Compound & Functional & Forward activation barrier from the adsorbed reactant [eV] \\
\hline
Al(CH$_3$)Cl* dissociation to Al(CH$_3$)* + Cl* at the (211) surface of rhodium & RPBE//rev-vdW-DF2 & 0.16 \\